DFT results

When TiSi2O6 (space group C2) is calculated with PBEsol+U, the cell volume per atom is 14 Å³/atom.